DFT results

r²SCAN run on Sc6RuSb2 [P-62m], Va(Sb)^{0} defect finished: change of the net moment by a vacancy = -1.82 μB